DFT results

Cs$_2$AgVS$_4$ (Fddd), tin at the vanadium position, 1 of 4 replaced by PBEsol → calculated largest eigenvalue gap in the neighborhood of the Fermi level 1.351 eV, calculated highest occupied to lowest unoccupied eigenvalue gap 0.000 eV
KLi2LaI6 (R3) by MACE-MPA-0 (machine-learned potential) → elastic stiffness c44 3.88 GPa, highest Γ-point phonon frequency of the simulation cell 184.7 1/cm, isotropic Poisson ratio (VRH) 0.350, polycrystalline longitudinal sound velocity 2.158 km s⁻¹, v$_t$ (polycrystal) 1.037 km s⁻¹, Debye temperature (elastic) 101.5 K
CaInVF$_6$ (P312), neutral oxygen in an interstitial position, vs. pure elements, 27 atoms/cell by PBEsol → defect formation enthalpy ΔH$_f$ -3.00 eV
B2 CoGa (Pm-3m), rhenium at the cobalt position, 1 of 16 replaced by MS2 → density of electronic states g(E) within roughly 0.4 eV on either side of the Fermi level 0.418 states/eV per atom